First-principles data

aqueous cleavage of the Ge-Ge bond of Ge(OH)2-Ge on an edge of a ten-atom cage cut from germanium and capped with H, as on a (100) face (a cluster model of germanium) by water, 3 additional explicit water molecules, pure water, direct pathway without an adduct, not the lowest path found by ωB97M-V/SMD//B3LYP-D4 (remark: this method missed its lab check; ωB97M-V's barriers for Ge and SiGe are far above those from measured etch rates) → free energy of activation ΔG_act (25 °C, max. rise from reactants or any prior minimum) 133.1 kJ/mol
octafluorocyclobutane adsorbed on Si(111), with one CH3 on each top Si atom, coverage 0.87 per nm², intact by r²SCAN+rVV10 (remark: not checked against measurements) → adsorbate binding energy Eb (more negative = stronger binding) -0.30 eV
InGaZnO4 (IGZO) (space group P2/m, No. 10), vacant oxygen site complexed with a vacant oxygen site, Ga and Zn ordered in rows, charge +1, spin 1/2, on the O site with 3 In and 1 Zn at a mean 2.12 Å and the O site with 3 In and 1 Zn at a mean 2.12 Å, about C2h symmetry, nucleus: Zn with 4 O at 1.93 to 2.17 Å, 3.75 Å from the atom with the most spin, mean of 2 alike by DFT-HSE06 (remark: this charge is never the stable one) → zinc-67 nuclear quadrupole coupling constant (NQCC) 31.5 MHz, EFG asymmetry parameter η 0.07, Voronoi spin population of the atom 0.074 electrons, net s-electron spin within the atom's projector augmented-wave sphere 0.004 electrons, local p-channel spin population (PAW-sphere projection) 0.007 electrons, d-orbital spin population in the atom's PAW sphere 0.005 electrons
individual S atom on the (10-10) surface of Ru by transition-state theory on RPBE with PBEsol's prefactor (remark: the same calculation in r2SCAN+rVV10 missed its lab check on barriers; the slab's magnetism may be an artefact) → per-path rate constant for hopping in the lowest-barrier direction at 25 °C 8800 s⁻¹, per-path rate constant for hopping in the lowest-barrier direction at 100 °C 500000 s⁻¹, per-path rate constant for hopping in the lowest-barrier direction at 250 °C 4.9e+07 s⁻¹, per-path rate constant for hopping in the lowest-barrier direction at 400 °C 6.2e+08 s⁻¹
bare (110)-oriented molybdenum surface, C atom (bonded to H and 2 C, and to Mo of the surface; C-C 1.43 to 1.45 Å, C-surface Mo 2.58 Å; one of 2 alike) of intact adsorbed benzotriazole, coverage 0.89 × 10¹⁴ cm⁻² by PBEsol ΔSCF on r²SCAN+rVV10 geometries (remark: not checked against measurements) → core-level C 1s binding-energy shift (relative to C bonded to H and 2 C in gaseous benzotriazole, a mean over 2 such atoms, after adding the adsorbate-free surface's work function) -1.19 eV
4H-silicon carbide (space group P6_3mc, No. 186), boron-for-carbon substitution complexed with a vacant silicon site, Si on h and C on k, m = 1 μB at charge 0, m = 2 μB at charge -1, q = 0 in a metastable configuration by DFT-r2SCAN (remark: the same atoms are lower as another defect; may be a broken-symmetry spin state; such barriers missed their lab check, and real ones can be far lower) → classical hole capture barrier at charge -1 from the configuration coordinate diagram 0.32 eV, Marcus barrier for hole capture in charge state -1 0.25 eV
In on Si's site with added H near the interface of SiO2 on Si(001) (model 3), 3.4 Å into the Si from interface 1 by HISS (remark: one site in one model; not checked against measurements) → energy required to remove the H atom to a free neutral atom at fixed defect charge 0 2.68 eV, binding energy relative to an isolated H atom with the Fermi level at the Si valence band maximum (positive = bound) 2.68 eV, hydrogen binding energy referenced to the free atom for a Fermi level in the middle of the silicon band gap (positive when bound) 2.16 eV, energy gained on binding a free hydrogen atom when the Fermi level lies at the conduction band minimum of silicon 1.46 eV
an interstitial N2 molecule in amorphous In-Ga oxide (In:Ga = 2:1), at a site beside a void where it rests at charge 0 as an N2 molecule, with N bonded to In at 2.45 Å, and N bonded to no metal, Fermi level at the conduction band minimum, against N2 gas by DD-PBE0 (remark: a learned potential made the glass; not checked against measurements; without dispersion; one site in one model) → E_f (q = 0) 1.01 eV
*Al(CH3)3 decomposition to *Al(CH3)2 + *CH3 over the Al-terminated (110) facet of Al3Ta already covered by 5.7 I adatoms per nm², simulation cell of 1.4 nm² in the surface plane by r²SCAN+rVV10//rev-vdW-DF2 (remark: the same calculation in rev-vdW-DF2 missed its lab check on clean surfaces' barriers; any barrier to entering the layer is left out; only an estimate, as no saddle converged) → transition-state level on the energy profile, with the gas-phase reactant as zero -0.29 eV
gas-phase abstraction WH2Cp2 + Br → WHCp2 + HBr by transition-state theory with Eckart tunneling on PBE0-D3(BJ)//ωB97X-D3(BJ) (remark: not checked against measurements; in ωB97M-V at 300 °C it's limited by collisions, so only an upper bound; overstated, as the saddle lies below the reactants; strong spin-orbit coupling is left out) → log10(k∞/cm³ molecule⁻¹ s⁻¹) at 100 °C -9.6, log10(k∞/cm³ molecule⁻¹ s⁻¹) at 200 °C -9.5, log10(k∞/cm³ molecule⁻¹ s⁻¹) at 300 °C -9.5, log10(k∞/cm³ molecule⁻¹ s⁻¹) at 400 °C -9.4
In-Ga-Zn oxide (amorphous, 5:1:6 metal atomic ratio), O atom (bonded to 3 In and 1 Zn at 2.09 to 2.20 Å), melt-quench model no. 7, without defects by LAK on r²SCAN geometries (remark: such values missed their lab check; a learned potential made the glass) → nuclear quadrupole coupling constant C_Q of ¹⁷O -2.88 MHz
NO on the Si0.5Ge0.5(100) surface bearing OH on Si and H on Ge of every dimer in the alternate-side configuration, coverage 0.82 per nm², reacted: its N on 1 Ge and 1 Si, inserted into a surface bond, and in the surface 1 Ge-Si bond opened by r²SCAN+rVV10 (remark: not checked against measurements; one random arrangement of the alloy; other products may be lower) → energy change on reactive adsorption of the gas-phase molecule (negative if exothermic) -1.52 eV
bixbyite In2O3 (space group Ia-3), Ga on In's site next to Mo on In's site, charge +3, on the In site with 6 O at 2.13 to 2.23 Å, atom: O with 1 Mo at 1.81 Å and 2 In at 2.30 to 2.39 Å, 1.8 Å from the defect by r²SCAN ΔSCF (remark: such values missed their lab check) → binding-energy shift of the O 1s photoemission peak from its position in the defect-free material 1.79 eV, initial-state contribution to the O 1s core-level shift relative to the perfect crystal 2.16 eV, ΔEB(O 1s) due to final-state effects (vs. the pristine host) -0.37 eV
In-Ga-Zn oxide (amorphous, 1:1:4 metal atomic ratio), O atom (bonded to 1 Ga and 2 Zn; 3.01 Å from the defect) at an O vacancy holding one H (charge +1; as H on metal; the missing O was bonded to 1 In and 2 Zn; nearest metals Zn at 1.7 Å, Zn at 1.7 Å, Zn at 2.8 Å, In at 3.0 Å and In at 3.3 Å) by HSE06 on r²SCAN geometries (remark: such values missed their lab check; a learned potential made the glass; includes a lasting rearrangement of the glass) → nuclear quadrupole coupling constant C_Q of ¹⁷O 4.89 MHz
HfZrO4 (HZO) (space group Pc, No. 7), tantalum-for-hafnium substitution complexed with an interstitial hydrogen atom, total magnetic moment 0 μB for q = -2 and 1 μB for q = -3 by DD-r²SCAN (remark: such values missed their lab check) → Franck–Condon shift dFC in charge state -2, from the geometry of charge state -3 0.83 eV, mean number of phonons emitted (Huang–Rhys factor) on relaxing in charge state -2 from the charge -3 geometry 21, effective mode energy in charge state -2, one-dimensional -2/-3 configuration coordinate 30 meV, Franck–Condon shift dFC in charge state -3, from the geometry of charge state -2 0.76 eV, mean number of phonons emitted (Huang–Rhys factor) on relaxing in charge state -3 from the charge -2 geometry 19, effective mode energy in charge state -3, one-dimensional -2/-3 configuration coordinate 30 meV
substitutional Sn on an In site with added F near the amorphous HfO2/amorphous In2O3 interface, a-In2O3 side of interface 1, d = 6.6 Å by HISS (remark: one site in one model; a metastable level in HSE06; the glass itself may hold the carrier; the passivant doesn't stay bonded at the defect; includes a wider rearrangement of the stack; involves a charge at which the stack's own anions bond to each other; the same calculation in HSE06 missed its lab check) → Et − Ev (+2/+1), a-In2O3 2.88 eV